DFT results

Mg_In^{×} (site 1 of 2) in MgRh4In3 in #139 (32-site supercell) was studied in r2SCAN, where its average nearest-neighbor outward relaxation at the defect site equals -0.006 angstrom and its maximum host-atom displacement Δr_max equals 0.049 angstrom.

V_La^{×} (next to 3 Au and 10 Zn) in La2PtAuZn4 in #38 (32-atom supercell, referenced to the pure elements) was studied in PET-MAD-S 1.6 (machine-learned potential), where its formation energy E_f equals 2.5 eV.

Zr4CuAs(1 0 1) surface in #124 (4.1 Å thick) was studied in N12, where its density of states within about 0.2 eV of the Fermi energy equals 1.149 states/eV per atom.

Within optB88-vdW, a two-dimensional structure of TaPtSe2Te2 in #6 (2L) (remark: doubtful: the average over energy may be far from the value at the Fermi level itself, and can even change the other way) is found to have a density of states within about 0.2 eV of the Fermi energy of 0.576 states/eV per atom.

The (110) surface of RuFeRhGa in F-43m (8.4 Å film) was studied in PBEsol, where its magnetic moment equals 0.9 μB per atom.

Ti2TaNi2Al5 in P4/mbm was studied in PBEsol, where its bulk modulus B equals 147 GPa.

Within SCAN0, ZrSn2S2Se4 in #156 is found to have a calculated widest band gap in the vicinity of the Fermi level of 2.149 eV and a calculated energy gap between occupied and unoccupied states of 2.149 eV.

Experiment gives CdSe (hexagonal, P63mc) an electron affinity of 4.95 eV. Within r2SCAN, a (0 0 1)-oriented surface of cadmium(II) selenide (CdSe) in #136 (8.6 Å thick) is found to have a conduction band minimum below the vacuum level of 4.1 eV.